Simulation summary

second transition state in the aqueous cleavage of the Si-O bond of Si(OH)2-O in the ring Si(OH)2O(SiH2O)2 (a cluster model of strained SiO2) by HF with H3PO4, 3 further explicit waters, etchant at 1 mol/L, its parts already together, associative path; at this point: Si-O breaks and H transfer by B3LYP-D4/C-PCM -> length of the Si–O bond to the leaving group 1.950 Å, absolute value of the imaginary frequency 499 cm^-1
the intermediate in the aqueous cleavage of the Si-O bond of Si(OH)2F-OSi(OH)3 (a cluster model of SiO2) by F⁻, 4 further explicit waters, etchant at 1 mol/L, associative path; at this point: adduct by B3LYP-D4/C-PCM -> length of the Si–O bond to the leaving group 1.653 Å
intermediate II of the aqueous-phase acid hydrolysis of Si–O in SiF3–OSi(OH)3 (SiO2 cluster) with H3O⁺, 4 further explicit waters, etchant at 1 mol/L, associative path; at this point: adduct by B3LYP-D4/C-PCM -> length of the Si–O bond to the leaving group 1.658 Å
transition state no. 3 for Si-O bond cleavage of the SiO2 cluster model Si(OSiH3)F2-OSiH3 by aqueous H3O⁺-assisted acid hydrolysis, 1 further explicit water, etchant at 1 mol/L, associative path; at this point: H transfer by B3LYP-D4/C-PCM -> length of the Si–O bond to the leaving group 1.612 Å, absolute value of the imaginary frequency 100 cm^-1